B3PW91 gives TiSi2C3 (P3m1) (uniaxial strain ∥ [0001]: -3%, transverse dimensions constant) a theoretical direct gap E_g,dir of 2.547 eV.